Simulation summary

## bare tetragonal SrTiO3(001), SrO-ended, ordered monolayer of the phosphonic acid C18H39O3P (R-PO(OH)2 → RPO3H* + H*, R = octadecyl, H* on a surface anion), areal density 3.3 nm⁻², 1-molecule supercell
rev-vdW-DF2 results
remark: this kind of calculation missed its lab check; such tilts were far too large; protons moved, so the layer isn't quite the equation's product; includes a rearrangement of the surface
tilt of the tails from the surface normal: 55 degrees

## clean Ni(111), ordered monolayer of the phosphonic acid C18H39O3P (R-PO(OH)2 → RPO3* + H2, R = octadecyl), areal density 3.21 nm⁻², 1-molecule supercell
rev-vdW-DF2 results
remark: this kind of calculation missed its lab check; such tilts were far too large
tilt of the tails from the surface normal: 56 degrees

## bare RuAl(110), ordered monolayer of the carboxylic acid C9H18O2 (R-COOH → RCOO* + ½ H2, R = octyl), 3.99 molecules per nm², 1 per cell
rev-vdW-DF2 results
remark: this kind of calculation missed its lab check; r2SCAN+rVV10's magnetism here may be an artefact; such tilts were far too large
tilt of the tails from the surface normal: 46 degrees

## pristine (110) surface of rutile SnO₂, ordered monolayer of the thiol C6H5F9S (R-SH → RS* + H*, R = 1H,1H,2H,2H-perfluorohexyl, H* on a surface anion), areal density 2.33 nm⁻², 1-molecule supercell
rev-vdW-DF2 results
remark: this kind of calculation missed its lab check; sensitive to the slab's thickness; such tilts were far too large
tilt of the tails from the surface normal: 60 degrees

## bare Al(111), ordered monolayer of the thiol C12H26S (R-SH → RS* + ½ H2, R = dodecyl), 3.63 molecules per nm², 1 per cell
rev-vdW-DF2 results
remark: this kind of calculation missed its lab check; such tilts were far too large
tilt of the tails from the surface normal: 49 degrees

## bare θ-TaN(0001), Ta termination, ordered monolayer of the thiol C10H5F17S (R-SH → RS* + ½ H2, R = 1H,1H,2H,2H-perfluorodecyl), areal density 3.36 nm⁻², 1-molecule supercell
rev-vdW-DF2 results
remark: this kind of calculation missed its lab check; such tilts were far too large
tilt of the tails from the surface normal: 34 degrees

## bare GaN(10-10), ordered monolayer of the sulfonic acid C10H5F17O3S (R-SO3H → RSO3* + H*, R = 1H,1H,2H,2H-perfluorodecyl, H* on a surface anion), 2.03 molecules per nm², 1 per cell
rev-vdW-DF2 results
remark: this kind of calculation missed its lab check; such tilts were far too large
tilt of the tails from the surface normal: 57 degrees